Computed values

t-phase ZrO2 (space group P42/nmc) with 3.12 cation% Si and 3.12 cation% Ti, zero stress, one Zr30SiTiO64 special quasirandom structure (SQS) by HSE06 hybrid DFT (remark: not checked against measurements) -> shortest lattice parameter of the pseudocubic cell 5.062 angstrom, pseudocubic lattice parameter b_pc, with a_pc ≤ b_pc ≤ c_pc 5.066 angstrom, longest pseudocubic lattice parameter 5.215 angstrom
t-phase HfO2 (space group P42/nmc) with 3.12 cation% Al and 3.12 cation% P, zero stress, one Hf30AlPO64 special quasirandom structure (SQS) by HSE06 hybrid DFT (remark: not checked against measurements; the tetragonal cell is distorted, and is tetragonal only on average) -> shortest lattice parameter of the pseudocubic cell 5.053 angstrom, pseudocubic lattice parameter b_pc, with a_pc ≤ b_pc ≤ c_pc 5.054 angstrom, longest pseudocubic lattice parameter 5.190 angstrom
non-polar orthorhombic (Pbcn) HfO2 with La on 6.25% of the cation sites and compensating vacancies on 1.56% of the O sites, clamped to the polar phase's (111) plane at +3% biaxial strain, in its own lowest orientation, one quasi-random Hf30La2O63 cell by r2SCAN+rVV10 (remark: not checked against measurements) -> shortest lattice parameter of the pseudocubic cell 5.063 angstrom, pseudocubic lattice parameter b_pc, with a_pc ≤ b_pc ≤ c_pc 5.231 angstrom, longest pseudocubic lattice parameter 5.543 angstrom
polar orthorhombic (Pca21) ZrO2 with Ba on 6.25% of the cation sites and compensating vacancies on 3.12% of the O sites, lattice-matched to the polar phase's (001) plane under +2% biaxial strain, own minimum-energy orientation, cation disorder from a single Zr30Ba2O62 SQS by r2SCAN meta-GGA (remark: not checked against measurements) -> shortest lattice parameter of the pseudocubic cell 5.035 angstrom, pseudocubic lattice parameter b_pc, with a_pc ≤ b_pc ≤ c_pc 5.173 angstrom, longest pseudocubic lattice parameter 5.438 angstrom
polar Pca2₁ orthorhombic ZrO2, +3% biaxial strain relative to the polar phase's (101) plane, lowest-energy orientation for this phase by GGA-PBEsol (remark: not checked against measurements) -> shortest lattice parameter of the pseudocubic cell 5.079 angstrom, pseudocubic lattice parameter b_pc, with a_pc ≤ b_pc ≤ c_pc 5.202 angstrom, longest pseudocubic lattice parameter 5.277 angstrom
t-phase Hf0.5Zr0.5O2 (space group P42/nmc) with 6.25 cation% La and 3.12 cation% W, zero stress, one Zr15Hf14La2WO64 special quasirandom structure (SQS) by DFT-LDA (remark: not checked against measurements) -> shortest lattice parameter of the pseudocubic cell 5.061 angstrom, pseudocubic lattice parameter b_pc, with a_pc ≤ b_pc ≤ c_pc 5.063 angstrom, longest pseudocubic lattice parameter 5.140 angstrom
monoclinic ZrO2:Al (P21/c), 12.5% cation-site substitution, compensating V_O on 3.12% of the O sites, dopants clustered on neighbouring sites, Zr28Al4O62 periodic cell, no epitaxial constraint, relaxed lattice by r2SCAN+rVV10 (remark: not checked against measurements) -> shortest lattice parameter of the pseudocubic cell 5.108 angstrom, pseudocubic lattice parameter b_pc, with a_pc ≤ b_pc ≤ c_pc 5.144 angstrom, longest pseudocubic lattice parameter 5.289 angstrom
co-substituted antipolar Pbca-ZrO2 with Y at a cation fraction of 3.12% and H at an anion fraction of 1.56%, zero stress, one Zr31YO63H special quasirandom structure (SQS) by GGA-PBEsol (remark: not checked against measurements) -> shortest lattice parameter of the pseudocubic cell 5.029 angstrom, pseudocubic lattice parameter b_pc, with a_pc ≤ b_pc ≤ c_pc 5.081 angstrom, longest pseudocubic lattice parameter 5.251 angstrom